1. Sr$_{3}$Ti$_{2}$SnO$_{9}$ [No. 123], -2.4% [001] uniaxial strain: DFT (PBEsol) effective mass of electrons 0.61 m₀
2. GeBiSbSe$_{4}$ [No. 119]: PET-MAD-S 1.6 (machine-learned potential) formation energy per atom -0.17 eV atom⁻¹
3. Zr$_{2}$SnPtSe$_{8}$, 2D form: rSCAN calculated E$_{g}$ 0.62 eV
4. alpha-NaS [P-62m]: DFT (PBE) B$_{0}$ 27 GPa
5. Li$_{3}$TaSe$_{2}$Te$_{2}$ [No. 35]: DFT (PBEsol) B$_{0}$ 9 GPa
6. β-silicon nitride [No. 176], P63/m before relaxation: revPBE calculated E$_{g}$ 4.30 eV [measured: Si3N4 (amorphous): band gap 5.0 eV (approximate value)]
7. HfTaNi$_{2}$ [No. 123]: SevenNet-l3i5 (machine-learned potential) formation energy per atom -0.31 eV atom⁻¹
8. bismuth tellurochloride (BiTeCl) [No. 186]: r2SCAN+D3(BJ) average volume per atom 32.9 Å³/atom
9. ordered Na$_{0.5}$Li$_{0.5}$S [No. 194]: MS2 (remark: doubtful: it includes the strain energy of another functional's geometry) energy measured from that of the P3m1 ordering with an unlike-pair fraction of 50% 25.21 meV per atom
10. Sr$_{4}$In$_{2}$PN [No. 38]: DFT (r2SCAN) (remark: doubtful: the average over energy may be far from the value at the Fermi level itself, and can even change the other way) average DOS within approximately ±0.2 eV of the Fermi level 0.453 states/eV per atom
11. orthorhombic perovskite sodium antimonate, initial space group Pna21: DFT (PBEsol) ΔE relative to Pnma 0.00 meV per atom
12. bismuth oxyselenide (Bi$_{2}$O$_{2}$Se) [No. 139]: HSE06@PBE calculated E$_{g}$ 1.09 eV
13. trigonal GaVC2 [P3m1], +3.6% (0001) biaxial strain: DFT (PBEsol) average DOS within approximately ±0.2 eV of the Fermi level 0.309 states/eV per atom, ΔE vs. the undeformed cell 32.34 meV per atom, mean in-plane stress (negative in compression) 12.34 GPa
14. ordered ZnSe$_{0.5}$S$_{0.5}$ [No. 115], biaxial ε$_{∥}$ = +2%, (001) plane: DFT (PBEsol) ΔE vs. the undeformed cell 3.940 meV per atom, mean in-plane stress (negative in compression) 1.596 GPa
15. ordered Sb$_{2}$SeS$_{0.5}$Te$_{1.5}$ [No. 8], biaxial ε$_{∥}$ = +4.5%, (010) plane: DFT (PBEsol) ΔE vs. the undeformed cell 15.54 meV per atom, mean in-plane stress (negative in compression) 1.706 GPa
16. TiSn$_{2}$SSe$_{5}$ [No. 156], +3% [11$\bar{2}$0] uniaxial strain: PET-OMat-S+D3(BJ) (machine-learned potential) ΔE vs. the undeformed cell 5.661 meV per atom, uniaxial stress (+ tensile, − compressive) 2.479 GPa
17. WZ aluminum arsenide: LAK G$_{VRH}$ 46.83 GPa, aggregate Young's modulus Y (VRH) 115.7 GPa, C$_{11}$ 142.1 GPa, C$_{12}$ 45.93 GPa, C$_{13}$ 29.53 GPa [measured: AlAs (F-43m): shear modulus 44 GPa, Young's modulus 116 GPa]
18. SnSb$_{2}$Se$_{2}$Te$_{2}$, 2D form, uniaxial strain ε$_{xx}$ = +1.6%, x ∥ shortest lattice vector: DFT (r2SCAN) calculated E$_{g}$ 0.30 eV
19. MnFeCo6 [P4/mmm]: MS2 average DOS within approximately ±0.2 eV of the Fermi level 0.771 states/eV per atom, degree of spin polarisation around E$_{F}$ -15.81 %, maximum local spin moment 2.940 μ_B
20. PbGeCSi [P3m1]: DFT (PBE) (remark: doubtful: it includes the strain energy of another functional's geometry) formation energy per atom 0.71 eV atom⁻¹
21. ordered PdGe$_{0.5}$Si$_{0.5}$ [No. 31]: DFT (PBE) maximum first-shell Si–neighbour separation r$_{max}$ 2.899 Å
22. Ba$_{2}$PVO$_{6}$ [No. 123]: PET-OMat-S (machine-learned potential) lowest zone-centre optic mode frequency (negative when imaginary) -590.0 1/cm
23. Na$_{3}$ClI$_{2}$ [No. 164]: DFT (PBE) a-axis lattice constant 4.419 Å, c 10.84 Å, ρ 3.246 g/cm^3, avg. NN distance r$_{NN}$ 3.091 Å, shortest I–neighbor distance in the first coordination shell 3.208 Å, maximum first-shell I–neighbour separation r$_{max}$ 3.210 Å
24. ordered W$_{0.5}$Mo$_{0.5}$SSe [No. 8], +0.8% [010] uniaxial strain: PBE+D3(BJ) lowest zone-centre optic mode frequency (negative when imaginary) 115.0 1/cm, ε$_{∞}$ (isotropic average) 13.21, orientationally averaged refractive index in the long-wavelength limit 3.634